Computed values

pair of neutral He and Pt atoms in vacuum, classical trajectories on the repulsive branch of the lowest potential curve found, at the stated c.m. energy by scalar-relativistic CCSD(T) (remark: not checked against measurements) => momentum-transfer cross section (at 100 eV) 1.66 Å², momentum-transfer cross section (at 300 eV) 0.905 Å², momentum-transfer cross section (at 1000 eV) 0.400 Å², momentum-transfer cross section (at 3000 eV) 0.161 Å²
pair of neutral Ge and Ru atoms in vacuum, classical trajectories on the repulsive branch of the lowest potential curve found, at the stated c.m. energy by scalar-relativistic r2SCAN (remark: not checked against measurements) => momentum-transfer cross section (at 100 eV) 4.30 Å², momentum-transfer cross section (at 300 eV) 2.74 Å², momentum-transfer cross section (at 1000 eV) 1.48 Å², momentum-transfer cross section (at 3000 eV) 0.803 Å²
an isolated pair of neutral Ar and Bi atoms, lowest electronic state found, classical scattering by the repulsive part of the potential, by centre-of-mass energy by scalar-relativistic r2SCAN (remark: not checked against measurements) => momentum-transfer cross section (at 100 eV) 5.08 Å², momentum-transfer cross section (at 300 eV) 3.03 Å², momentum-transfer cross section (at 1000 eV) 1.59 Å², momentum-transfer cross section (at 3000 eV) 0.811 Å²
pair of neutral C and Te atoms in vacuum, classical trajectories on the repulsive branch of the lowest potential curve found, at the stated c.m. energy by scalar-relativistic LDA (remark: not checked against measurements) => momentum-transfer cross section (at 100 eV) 2.93 Å², momentum-transfer cross section (at 300 eV) 1.66 Å², momentum-transfer cross section (at 1000 eV) 0.786 Å², momentum-transfer cross section (at 3000 eV) 0.339 Å²
an isolated pair of neutral Ne and W atoms, lowest electronic state found, classical scattering by the repulsive part of the potential, by centre-of-mass energy by scalar-relativistic LDA (remark: not checked against measurements) => momentum-transfer cross section (at 100 eV) 3.24 Å², momentum-transfer cross section (at 300 eV) 1.94 Å², momentum-transfer cross section (at 1000 eV) 1.03 Å², momentum-transfer cross section (at 3000 eV) 0.513 Å²
pair of neutral K and Fe atoms in vacuum, classical trajectories on the repulsive branch of the lowest potential curve found, at the stated c.m. energy by scalar-relativistic MP2 (remark: not checked against measurements; far from CCSD(T), as second order isn't enough) => momentum-transfer cross section (at 100 eV) 3.01 Å², momentum-transfer cross section (at 300 eV) 1.80 Å², momentum-transfer cross section (at 1000 eV) 0.965 Å², momentum-transfer cross section (at 3000 eV) 0.461 Å²
an isolated pair of neutral Ru and Rh atoms, lowest electronic state found, classical scattering by the repulsive part of the potential, by centre-of-mass energy by scalar-relativistic r2SCAN (remark: not checked against measurements) => momentum-transfer cross section (at 100 eV) 4.46 Å², momentum-transfer cross section (at 300 eV) 3.02 Å², momentum-transfer cross section (at 1000 eV) 1.79 Å², momentum-transfer cross section (at 3000 eV) 0.981 Å²
an isolated pair of neutral Ru and Tl atoms, lowest electronic state found, classical scattering by the repulsive part of the potential, by centre-of-mass energy by scalar-relativistic MP2 (remark: not checked against measurements; less sure, as one determinant describes the pair poorly; far from CCSD(T), as second order isn't enough) => momentum-transfer cross section (at 100 eV) 5.58 Å², momentum-transfer cross section (at 300 eV) 3.63 Å², momentum-transfer cross section (at 1000 eV) 2.10 Å²
an isolated pair of neutral Xe and W atoms, lowest electronic state found, classical scattering by the repulsive part of the potential, by centre-of-mass energy by scalar-relativistic LDA (remark: not checked against measurements) => momentum-transfer cross section (at 100 eV) 5.89 Å², momentum-transfer cross section (at 300 eV) 3.78 Å², momentum-transfer cross section (at 1000 eV) 2.15 Å², momentum-transfer cross section (at 3000 eV) 1.21 Å²
an isolated pair of neutral S and Ni atoms, lowest electronic state found, classical scattering by the repulsive part of the potential, by centre-of-mass energy by scalar-relativistic MP2 (remark: not checked against measurements) => momentum-transfer cross section (at 100 eV) 2.82 Å²
pair of neutral Co and As atoms in vacuum, classical trajectories on the repulsive branch of the lowest potential curve found, at the stated c.m. energy by scalar-relativistic r2SCAN (remark: not checked against measurements) => momentum-transfer cross section (at 100 eV) 3.58 Å², momentum-transfer cross section (at 300 eV) 2.29 Å², momentum-transfer cross section (at 1000 eV) 1.23 Å², momentum-transfer cross section (at 3000 eV) 0.618 Å²
an isolated pair of neutral Al and P atoms, lowest electronic state found, classical scattering by the repulsive part of the potential, by centre-of-mass energy by scalar-relativistic ωB97M-V (remark: not checked against measurements) => momentum-transfer cross section (at 100 eV) 2.72 Å², momentum-transfer cross section (at 300 eV) 1.45 Å², momentum-transfer cross section (at 1000 eV) 0.674 Å², momentum-transfer cross section (at 3000 eV) 0.267 Å²
pair of neutral Ne and Hg atoms in vacuum, classical trajectories on the repulsive branch of the lowest potential curve found, at the stated c.m. energy by scalar-relativistic Hartree-Fock (remark: not checked against measurements) => momentum-transfer cross section (at 100 eV) 3.73 Å², momentum-transfer cross section (at 300 eV) 2.21 Å², momentum-transfer cross section (at 1000 eV) 1.13 Å², momentum-transfer cross section (at 3000 eV) 0.558 Å²
an isolated pair of neutral K and As atoms, lowest electronic state found, classical scattering by the repulsive part of the potential, by centre-of-mass energy by scalar-relativistic PBE0 (remark: not checked against measurements) => momentum-transfer cross section (at 100 eV) 3.90 Å², momentum-transfer cross section (at 300 eV) 2.28 Å², momentum-transfer cross section (at 1000 eV) 1.11 Å², momentum-transfer cross section (at 3000 eV) 0.543 Å²
pair of neutral Si and Mo atoms in vacuum, classical trajectories on the repulsive branch of the lowest potential curve found, at the stated c.m. energy by scalar-relativistic PBE0 (remark: not checked against measurements) => momentum-transfer cross section (at 100 eV) 3.75 Å², momentum-transfer cross section (at 300 eV) 2.25 Å², momentum-transfer cross section (at 1000 eV) 1.10 Å², momentum-transfer cross section (at 3000 eV) 0.525 Å²
an isolated pair of neutral He and In atoms, lowest electronic state found, classical scattering by the repulsive part of the potential, by centre-of-mass energy by scalar-relativistic PBE0 (remark: not checked against measurements) => momentum-transfer cross section (at 100 eV) 1.74 Å², momentum-transfer cross section (at 300 eV) 0.853 Å², momentum-transfer cross section (at 1000 eV) 0.352 Å², momentum-transfer cross section (at 3000 eV) 0.129 Å²
pair of neutral Fe and Zr atoms in vacuum, classical trajectories on the repulsive branch of the lowest potential curve found, at the stated c.m. energy by scalar-relativistic CCSD(T) (remark: not checked against measurements; a point of its curve is missing; less sure, as one determinant describes the pair poorly) => momentum-transfer cross section (at 100 eV) 3.51 Å², momentum-transfer cross section (at 300 eV) 2.31 Å², momentum-transfer cross section (at 1000 eV) 1.34 Å², momentum-transfer cross section (at 3000 eV) 0.699 Å²
pair of neutral Mn and Ga atoms in vacuum, classical trajectories on the repulsive branch of the lowest potential curve found, at the stated c.m. energy by scalar-relativistic ωB97M-V (remark: not checked against measurements) => momentum-transfer cross section (at 100 eV) 3.60 Å², momentum-transfer cross section (at 300 eV) 2.18 Å², momentum-transfer cross section (at 1000 eV) 1.12 Å², momentum-transfer cross section (at 3000 eV) 0.578 Å²
pair of neutral B and Cr atoms in vacuum, classical trajectories on the repulsive branch of the lowest potential curve found, at the stated c.m. energy by scalar-relativistic ωB97M-V (remark: not checked against measurements) => momentum-transfer cross section (at 100 eV) 1.78 Å², momentum-transfer cross section (at 300 eV) 1.00 Å², momentum-transfer cross section (at 1000 eV) 0.426 Å², momentum-transfer cross section (at 3000 eV) 0.169 Å²
pair of neutral Xe and Pb atoms in vacuum, classical trajectories on the repulsive branch of the lowest potential curve found, at the stated c.m. energy by scalar-relativistic LDA (remark: not checked against measurements) => momentum-transfer cross section (at 100 eV) 6.40 Å², momentum-transfer cross section (at 300 eV) 4.10 Å², momentum-transfer cross section (at 1000 eV) 2.37 Å², momentum-transfer cross section (at 3000 eV) 1.32 Å²
pair of neutral Cd and Ta atoms in vacuum, classical trajectories on the repulsive branch of the lowest potential curve found, at the stated c.m. energy by scalar-relativistic CCSD(T) (remark: not checked against measurements) => momentum-transfer cross section (at 100 eV) 5.30 Å², momentum-transfer cross section (at 300 eV) 3.42 Å²
pair of neutral Se and Re atoms in vacuum, classical trajectories on the repulsive branch of the lowest potential curve found, at the stated c.m. energy by scalar-relativistic PBE0 (remark: not checked against measurements) => momentum-transfer cross section (at 100 eV) 4.77 Å², momentum-transfer cross section (at 300 eV) 3.09 Å², momentum-transfer cross section (at 1000 eV) 1.74 Å², momentum-transfer cross section (at 3000 eV) 0.974 Å²
pair of neutral As and Rb atoms in vacuum, classical trajectories on the repulsive branch of the lowest potential curve found, at the stated c.m. energy by scalar-relativistic LDA (remark: not checked against measurements) => momentum-transfer cross section (at 100 eV) 4.46 Å², momentum-transfer cross section (at 300 eV) 2.69 Å², momentum-transfer cross section (at 1000 eV) 1.44 Å², momentum-transfer cross section (at 3000 eV) 0.758 Å²
pair of neutral P and Au atoms in vacuum, classical trajectories on the repulsive branch of the lowest potential curve found, at the stated c.m. energy by scalar-relativistic MP2 (remark: not checked against measurements) => momentum-transfer cross section (at 100 eV) 4.03 Å², momentum-transfer cross section (at 300 eV) 2.57 Å², momentum-transfer cross section (at 1000 eV) 1.37 Å²
pair of neutral Li and Ir atoms in vacuum, classical trajectories on the repulsive branch of the lowest potential curve found, at the stated c.m. energy by scalar-relativistic PBE0 (remark: not checked against measurements) => momentum-transfer cross section (at 100 eV) 2.05 Å², momentum-transfer cross section (at 300 eV) 1.14 Å², momentum-transfer cross section (at 1000 eV) 0.527 Å², momentum-transfer cross section (at 3000 eV) 0.224 Å²
pair of neutral F and Tc atoms in vacuum, classical trajectories on the repulsive branch of the lowest potential curve found, at the stated c.m. energy by scalar-relativistic CCSD(T) (remark: not checked against measurements) => momentum-transfer cross section (at 100 eV) 2.66 Å², momentum-transfer cross section (at 300 eV) 1.63 Å², momentum-transfer cross section (at 1000 eV) 0.855 Å²
pair of neutral Ne and Bi atoms in vacuum, classical trajectories on the repulsive branch of the lowest potential curve found, at the stated c.m. energy by scalar-relativistic PBE0 (remark: not checked against measurements) => momentum-transfer cross section (at 100 eV) 3.80 Å², momentum-transfer cross section (at 300 eV) 2.31 Å², momentum-transfer cross section (at 1000 eV) 1.17 Å², momentum-transfer cross section (at 3000 eV) 0.578 Å²
an isolated pair of neutral Cd atoms, lowest electronic state found, classical scattering by the repulsive part of the potential, by centre-of-mass energy by scalar-relativistic MP2 (remark: not checked against measurements) => momentum-transfer cross section (at 100 eV) 5.45 Å²
an isolated pair of neutral Si and Bi atoms, lowest electronic state found, classical scattering by the repulsive part of the potential, by centre-of-mass energy by scalar-relativistic PBE0 (remark: not checked against measurements) => momentum-transfer cross section (at 100 eV) 4.36 Å², momentum-transfer cross section (at 300 eV) 2.66 Å², momentum-transfer cross section (at 1000 eV) 1.42 Å², momentum-transfer cross section (at 3000 eV) 0.706 Å²
pair of neutral Kr and Os atoms in vacuum, classical trajectories on the repulsive branch of the lowest potential curve found, at the stated c.m. energy by scalar-relativistic Hartree-Fock (remark: not checked against measurements) => momentum-transfer cross section (at 100 eV) 5.10 Å², momentum-transfer cross section (at 300 eV) 3.27 Å², momentum-transfer cross section (at 1000 eV) 1.84 Å², momentum-transfer cross section (at 3000 eV) 1.01 Å²
pair of neutral I and Bi atoms in vacuum, classical trajectories on the repulsive branch of the lowest potential curve found, at the stated c.m. energy by scalar-relativistic MP2 (remark: not checked against measurements) => momentum-transfer cross section (at 100 eV) 6.41 Å², momentum-transfer cross section (at 300 eV) 4.14 Å²
pair of neutral Sc and Ni atoms in vacuum, classical trajectories on the repulsive branch of the lowest potential curve found, at the stated c.m. energy by scalar-relativistic r2SCAN (remark: not checked against measurements) => momentum-transfer cross section (at 100 eV) 2.97 Å², momentum-transfer cross section (at 300 eV) 1.83 Å², momentum-transfer cross section (at 1000 eV) 1.00 Å², momentum-transfer cross section (at 3000 eV) 0.507 Å²